Q: What does r2SCAN give for the (1 1 -1) surface of Ba3Tb4O9 [P2_1, No. 4] (remark: perhaps lowered by a distortion)?
A: The E_surf is 0.89 J m-2.

Q: What does r2SCAN give for Lu2BC2 [I4/mmm, No. 139]?
A: The 300 K resistivity of 8-nm-wide square nanowires calculated with the r²SCAN functional is 19.0 μΩ·cm.

Task: estimate the r2SCAN+U result for ZrWO4 [I4_1/amd, No. 141].
Answer: mean atomic volume 10.6 A^3/atom

Q: What does r2SCAN give for BaAg8 [Imm2, No. 44]?
A: The compression modulus is 67 GPa.